Computed values

Formula	Space group	Functional	Remark	Calculated minimum direct band gap [eV]
AgH₂OCl	Pmma	HSE06	doubtful: it relaxed to a cell whose proportions differ from the given one's by over 8%	3.067